Computed values

Task: estimate the DFT-PBEsol result for Zr₆C₂N₃O (C2/m).
Answer: polycrystalline longitudinal sound velocity 7.950 km/s, shear sound speed (polycrystalline) 4.676 km/s and θD from elastic constants 671.4 K

Task: estimate the DFT-PBEsol result for Zr₆TeSe₅ (P-62m).
Answer: polycrystalline longitudinal sound velocity 5.517 km/s, shear sound speed (polycrystalline) 3.197 km/s and θD from elastic constants 389.6 K

Q: What does SevenNet-l3i5 (machine-learned potential) give for Li₂BeGe (Imm2)?
A: The polycrystalline longitudinal sound velocity is 6.060 km/s, the shear sound speed (polycrystalline) is 3.151 km/s and the θD from elastic constants is 449.7 K.

Task: estimate the DFT-PBEsol result for Pd3Pt3AlIn (C2/m).
Answer: polycrystalline longitudinal sound velocity 4.580 km/s, shear sound speed (polycrystalline) 2.184 km/s and θD from elastic constants 295.9 K

Q: What does DFT-PBEsol give for MgCdZn₂Si₂O₈ (Pm)?
A: The polycrystalline longitudinal sound velocity is 7.144 km/s, the shear sound speed (polycrystalline) is 3.643 km/s and the θD from elastic constants is 573.6 K.

Task: estimate the DFT-PBEsol result for CaY₂O₄ (Fd-3m).
Answer: polycrystalline longitudinal sound velocity 6.547 km/s, shear sound speed (polycrystalline) 3.358 km/s and θD from elastic constants 449.0 K

Q: What does DFT-PBEsol give for Ba₂AlGa₃Se₈ (Pm)?
A: The polycrystalline longitudinal sound velocity is 3.292 km/s, the shear sound speed (polycrystalline) is 1.851 km/s and the θD from elastic constants is 201.3 K.

Task: estimate the BEEF-vdW result for BaO (F-43m).
Answer: polycrystalline longitudinal sound velocity 3.560 km/s, shear sound speed (polycrystalline) 1.438 km/s and θD from elastic constants 161.9 K
Experimentally, BaO (rock salt, Fm-3m) has a longitudinal speed of sound of 4.528 km/s (296 K, adiabatic, Hill average of single-crystal constants, ultrasonic pulse), a transverse speed of sound of 2.43 km/s (polycrystal) and a Debye temperature of 297 K (296 K, from elastic constants, Hill average of single-crystal constants).